formula  space group  case  functional  remark  electron affinity [eV]
LiC2HO2(010) slab  P-1  slab thickness = 14.1 Å  DFT (LDA)  -  3.61
FrLuS2  R-3m  (11-20) surface, 4.0 Å film  sX-LDA  -  2.30
ordered Hf0.8Zr0.2S0.8Se1.2  Cm  nanosheet, layer count 1  optB88-vdW  -  5.30
HfGeO4  I41/amd  (110) surface, 11.8 Å film  TASK  -  2.72
Fr2Se(110) slab  Fm-3m  slab thickness = 14.9 Å  DFT-PBEsol  -  1.94
Bi2CaO4(010) slab  Fdd2  slab thickness = 11.9 Å  HISS+SOC  -  1.72
NbInSr2O6(010) slab  P21/c  slab thickness = 11.5 Å  DFT (r2SCAN)  -  2.88
ordered InSe0.75S0.25  -  substitutional Sb on the Se site (Sb_Se) (site 3 of 3) in a sheet, 1 of 12 replaced  DFT (r2SCAN)  doubtful  5.56
CaAl2Si2-type Mg2BaAs2(11-20) slab  -  slab thickness = 6.7 Å  DFT-PBEsol  -  3.24
Sr2AuBi  Fm-3m  (110) surface, 5.6 Å film  HSE12s  -  2.71
ZnPSeS2  C2/m  nanosheet, layer count 1  HSE06+D3  -  3.41
ordered In0.25Ga0.5Al0.25P(11-20) slab  P3m1  slab thickness = 5.9 Å  BLYP+D3(BJ)  -  3.98
Hg2CdTe3(100) slab  I-4m2  slab thickness = 4.6 Å  DFT-PBEsol  -  3.72
SrGeV2O8(110) slab  C2/m  slab thickness = 9.2 Å  hybrid DFT (HSE06)  -  5.00
InPS2Se2(100) slab  C2  slab thickness = 14.7 Å  DFT (r2SCAN)  -  4.26
CdHg2Zn2Te5  I-4m2  (100) surface, 8.9 Å film  DFT-PBEsol  -  4.03